Calculations on iron(100) on palladium(100) with r²SCAN+rVV10 yield a work of separation of 5.54 J/m², a minimum atom–atom distance between film and substrate of 2.59 Å and a contact potential difference Φ(Fe) − Φ(Pd) of -1.20 eV.
Calculations on radium(100) on thorium(100) with r²SCAN+rVV10 yield a work of separation of 0.84 J/m², a minimum atom–atom distance between film and substrate of 3.58 Å and a contact potential difference Φ(Ra) − Φ(Th) of -1.21 eV.
With r²SCAN+rVV10, we obtain for Cmcm YSi(001) on P42/n Nb3Si(100) a work of separation of 2.72 J/m², a minimum atom–atom distance between film and substrate of 2.52 Å and a contact potential difference Φ(YSi) − Φ(Nb3Si) of -0.62 eV.
With r²SCAN+rVV10, we obtain for P42/mnm IrO2(100) on F-43m SiC(110) (remark: this method failed a lab check: work of separation) a work of separation of 6.38 J/m².
With r²SCAN+rVV10, we obtain for zinc orthostannate (010) [spinel (110)] on calcium selenide (100) a work of separation of 1.11 J/m², a minimum atom–atom distance between film and substrate of 2.23 Å and an interface dipole barrier of 0.47 eV.
With r²SCAN+rVV10, we obtain for cubic hafnium oxide (111) on strontium yttrium oxide (100) a work of separation of 1.28 J/m², a minimum atom–atom distance between film and substrate of 2.00 Å and an interface dipole barrier of 1.99 eV.
Calculations on P42/mnm SnO2(110) on C2/m In2Si2O7(010) with r²SCAN+rVV10 yield a work of separation of 0.88 J/m², a minimum atom–atom distance between film and substrate of 2.14 Å and an interface dipole barrier of -0.73 eV.
Calculations on pentaniobium trisilicide (110) on cubic zirconia(110) with r²SCAN+rVV10 (remark: this method failed a lab check: work of separation) yield a work of separation of 2.05 J/m².
Calculations on I41/amd Sn(110) on Fd-3m Ge(100) with r²SCAN+rVV10 (remark: this method failed a lab check: work of separation) yield a work of separation of 1.38 J/m².
With r²SCAN+rVV10, we obtain for the lithium(110)/Ta-terminated ditantalum nitride (10−11) interface a work of separation of 2.45 J/m², a W_adh (upper limit 2 × metal surface energy) of 1.10 J/m², a wetting angle θ of 0 ° and an interfacial spacing d of 1.41 Å.
Calculations on discandium carbide (0001) on LaAsTe(001) with r²SCAN+rVV10 (remark: this method failed a lab check: work of separation) yield a work of separation of 2.03 J/m².
Calculations on α-W(110) on zinc selenide (110) with r²SCAN+rVV10 (remark: this method failed a lab check: work of separation) yield a work of separation of 2.19 J/m².
Calculations on Ba2HfS4(001) on tellurium dioxide (100) with r²SCAN+rVV10 yield a work of separation of 0.67 J/m², a minimum atom–atom distance between film and substrate of 2.51 Å and an interface dipole barrier of -0.69 eV.
With r²SCAN+rVV10, we obtain for I4/m Nb21S8(110) on P6/mmm ScB2(11-20) a work of separation of 4.27 J/m², a minimum atom–atom distance between film and substrate of 2.36 Å and a contact potential difference Φ(Nb21S8) − Φ(ScB2) of -0.01 eV.
Calculations on hafnium dodecaboride (111) on titanium(0001) with r²SCAN+rVV10 yield a work of separation of 8.73 J/m², a minimum atom–atom distance between film and substrate of 2.31 Å and a contact potential difference Φ(HfB12) − Φ(Ti) of 1.31 eV.
With r²SCAN+rVV10, we obtain for Ni(111) on TiO2(100) (rutile structure) (remark: this method failed a lab check: a work of adhesion's change between two substrates) a work of separation of 1.01 J/m², a W_adh (upper limit 2 × metal surface energy) of 1.01 J/m² and a wetting angle θ of 126 °. In experiments on Ni on TiO2, the work of adhesion is 1.76 J/m² (liquid metal, sessile drop).
With r²SCAN+rVV10, we obtain for copper(I) chloride (100) on gallium phosphide (100), coincidence cell 2 a work of separation of 1.46 J/m², a d_min across the interface of 2.18 Å and an interface dipole potential step of 0.89 eV.
Calculations on the gold(111)/aluminum nitride (10−10) interface with r²SCAN+rVV10 (remark: this method failed its lab check) yield a work of separation of 1.86 J/m² and a W_adh (upper limit 2 × metal surface energy) of 1.86 J/m².
Calculations on magnesium diboride (0001) on titanium diantimonide (112) with r²SCAN+rVV10 yield a work of separation of 2.23 J/m², a minimum atom–atom distance between film and substrate of 2.18 Å and a contact potential difference Φ(MgB2) − Φ(TiSb2) of 1.14 eV.
Calculations on the gallium(010)/niobium pentoxide (111) interface with r²SCAN+rVV10 (remark: this method failed a lab check: a work of adhesion's change between two substrates) yield a work of separation of 0.82 J/m², a W_adh (upper limit 2 × metal surface energy) of 0.82 J/m² and a wetting angle θ of 112 °.
With r²SCAN+rVV10, we obtain for the lithium(110)/Zr-terminated zirconium diboride (0001) interface a work of separation of 1.96 J/m², a W_adh (upper limit 2 × metal surface energy) of 1.10 J/m², a wetting angle θ of 0 ° and an interfacial spacing d of 2.77 Å.
Calculations on the cerium(001)/titanium carbide (001) interface with r²SCAN+rVV10 yield a work of separation of 2.45 J/m², a W_adh (upper limit 2 × metal surface energy) of 2.45 J/m², a wetting angle θ of 48 ° and an interfacial spacing d of 2.23 Å.
Calculations on AuSn(0001) on gallium phosphide (110) with r²SCAN+rVV10 (remark: this method failed a lab check: work of separation) yield a work of separation of 1.09 J/m².
Calculations on ruthenium diboride (100) on tantalum disilicide (0001) with r²SCAN+rVV10 yield a work of separation of 3.93 J/m², a minimum atom–atom distance between film and substrate of 2.13 Å and a contact potential difference Φ(RuB2) − Φ(TaSi2) of 0.84 eV.
With r²SCAN+rVV10, we obtain for Fm-3m LaBi(100) on F-43m ZnSe(110) (remark: this method failed a lab check: work of separation) a work of separation of 0.44 J/m².
Calculations on calcium oxide (100) on rhombohedral germanium telluride (11-20) with r²SCAN+rVV10 yield a work of separation of 0.49 J/m², a minimum atom–atom distance between film and substrate of 1.84 Å and an interface dipole barrier of -1.64 eV.
Calculations on F-43m InSb(100) on P21/c ZrO2(11-1) with r²SCAN+rVV10 yield a work of separation of 0.52 J/m², a minimum atom–atom distance between film and substrate of 2.25 Å and an interface dipole barrier of 0.54 eV.
With r²SCAN+rVV10, we obtain for the gold(111)/baddeleyite-structured zirconia(−111) interface (remark: this method failed a lab check: a work of adhesion's change between two substrates) a work of separation of 0.76 J/m², a W_adh (upper limit 2 × metal surface energy) of 0.76 J/m² and a wetting angle θ of 112 °.
Calculations on P63/mmc MoSe2(0001) on Pn-3m Cu2O(111) with r²SCAN+rVV10 yield a work of separation of 0.65 J/m², a minimum atom–atom distance between film and substrate of 2.42 Å and an interface dipole barrier of -0.24 eV.
Calculations on germanium monosulfide (100) on antimony telluride (0001) with r²SCAN+rVV10 yield a work of separation of 0.33 J/m², a minimum atom–atom distance between film and substrate of 3.58 Å and an interface dipole barrier of 0.00 eV.
With r²SCAN+rVV10, we obtain for bismuth sulfide (100) on platinum diphosphide (110) a work of separation of 0.82 J/m², a minimum atom–atom distance between film and substrate of 2.13 Å and an interface dipole barrier of 0.00 eV.
With r²SCAN+rVV10, we obtain for magnesium silicon arsenide (110) on copper aluminum diselenide (110) a work of separation of 0.66 J/m², a d_min across the interface of 2.24 Å and an interface dipole potential step of -0.29 eV.